Simulation summary

When free carriers (electrons) in ordered W0.75Mo0.25SeS (space group P-6m2, no. 187) is calculated with r2SCAN+SOC (remark: The undoped crystal's own electrons and holes change the coefficient by 10 μV/K or more up to 10¹⁹ per cm³ at 900 K, and the second set's often at heavier doping and lower temperature too. Those values hang on the gap, and on giving electrons and holes the same relaxation time. r2SCAN usually makes a gap too narrow. HSE06 gives these bands a gap of 0.95 eV), the maximum power factor divided by relaxation time at 300 K is 8.6 ×10¹⁰ W/(m K² s), the maximum power factor divided by relaxation time at 600 K is 23 ×10¹⁰ W/(m K² s) and the maximum power factor divided by relaxation time at 900 K is 42 ×10¹⁰ W/(m K² s).
We ran r2SCAN on GdMgAu (space group P-62m, no. 189) and found that its EFG asymmetry (Gd) is 0.06.
We ran r2SCAN on Fe2NiSi (space group F-43m, no. 216) and found that its real part of the dielectric constant at a wavelength of 633 nm is -0.14.
When MgCrF6 (space group R-3, no. 148) is calculated with GW (G0W0@r2SCAN), the calculated smallest direct band-gap energy Eg,dir is 3.22 eV and the calculated Eg^SOC is 3.10 eV.
When CaLa2C (space group P-3m1, no. 164) is calculated with r2SCAN, the ρλ figure of merit along the worst transport axis is 33.4 ×10⁻¹⁶ Ω m².
When a substitutional Gd impurity at the La site in La3Au3Bi4 (space group I-43d, no. 220) (at the defect's most favorable μ limit) is calculated with r2SCAN+rVV10 with HSE06 band edges, the midgap formation energy is 0.05 eV.
We ran B3LYP on C15 HfV2 (space group Fd-3m) and found that its ΔHf is -0.07 eV atom⁻¹.
We ran r2SCAN on NiIrGa2 (space group P4/mmm, no. 123) and found that its Ir quadrupolar coupling constant CQ (absolute value) is 76.7 MHz and its highest nuclear quadrupole resonance frequency of iridium is 38.3 MHz.
We ran HSE06+SOC on Sr2Zn2As3 (space group C2/m, no. 12) and found that its Seebeck coefficient S of the undoped material at 300 K is -274 μV K⁻¹ and its Seebeck coefficient S of the undoped material at 900 K is -4 μV K⁻¹.
When C11H15N5O6 (space group P2_1, no. 4) is calculated with r2SCAN+rVV10 shifted to the HSE06 gap, the Vd is 5.4.
We ran r2SCAN with HSE06 band edges on a native U interstitial in UO2Cl2 (space group Pnma, no. 62) (Δμ from equilibrium with the host's decomposition products) (remark: further charges may be stable) and found that its midgap formation energy is 2.21 eV.
When ZrCoSn (space group P-62m, no. 189) is calculated with r2SCAN+SOC, the magnetic anisotropy energy density is -0.098 MJ/m³ and the magnetic anisotropy ΔE is -0.048 meV per magnetic atom.